[GGA-PBEsol] LiTlSSe (I212121): E_f = -0.62 eV per atom
[optPBE-vdW] Sn₂SiGe₃ (No. 156): density of states N(E) averaged over approximately E_F ± 0.2 eV = 0.072 states/eV per atom
[rVV10] SnMn₂S₆ (No. 164), lattice parameters set to TiMn₂S₆ values: lowest optical phonon frequency at Γ (imaginary shown as negative) = 28.53 cm⁻¹
[r²SCAN] cubic double perovskite Sr₂AlNbO₆ (remark: doubtful: two programs disagree under PBEsol): lowest optical phonon frequency at Γ (imaginary shown as negative) = 44.72 cm⁻¹
[r²SCAN] Na₂MgSiSe₄ (No. 121): hole effective mass (harmonic mean over directions) = 0.864 m_e
[OFR2] TaAgGa₂ (No. 123): atomic volume = 15.8 Å³/atom
[GGA-PBEsol] Y₄Hf₃ZrP₄ (No. 12) (remark: without LO-TO splitting): highest Γ-point phonon frequency = 283 cm⁻¹
[MS0] MgNb₂O₆ (No. 12) (remark: doubtful): effective mass of electrons = 1.67 m_e